Calculated properties

HSE06 hybrid DFT gives Np2Te5 (P42/nmc) a calculated bandgap of 0.00 eV.
GLLB-SC gives Mg4SnTe4Se (Cm) a calculated bandgap of 2.61 eV.